First-principles data

self-supporting (110)-cut sheet of orthorhombic HfO2 (polar space group Pmn2_1, No. 31) made up of 5 layers of cations, orientation given for a 3.4 × 5.1 × 3.8 Å bulk cell, each surface carrying 1 adsorbed HF per 47 Å²; r2SCAN+rVV10 (remark: not checked against measurements); average cation Bader charge in cation layer 1 from the surface (averaged over both surfaces): 2.66 e; average cation Bader charge in cation layer 2 from the surface (averaged over both surfaces): 2.67 e; average cation Bader charge in cation layer 3 from the surface (averaged over both surfaces): 2.66 e
substrate-free Hf0.5Zr0.5O2 film with a thickness of 8 cation layers, cut parallel to the (110) plane of the polar Pca21 crystal, both faces modified, each with 1 × (2 F replacing one O) per 37 Å² cell, Hf and Zr occupying alternate planes, polar along c; r2SCAN+rVV10 (remark: not checked against measurements); average cation Bader charge in cation layer 1 from the surface (averaged over both surfaces): 2.67 e; average cation Bader charge in cation layer 2 from the surface (averaged over both surfaces): 2.67 e; average cation Bader charge in cation layer 3 from the surface (averaged over both surfaces): 2.67 e; average cation Bader charge in cation layer 4 from the surface (averaged over both surfaces): 2.67 e